With PET-MAD-S 1.6 (machine-learned potential), we obtain for Nb₄TeS₇ in P3m1 (remark: doubtful: it includes the strain energy of another functional's geometry) a mixing energy relative to NbTe₂ and NbS₂ in the P3̄m1 structure of 2.895 meV atom⁻¹.
With RPA@r²SCAN, we obtain for NbTeS in P2/m a mixing energy relative to NbTe₂ and NbS₂ in the P3̄m1 structure of -4.045 meV atom⁻¹.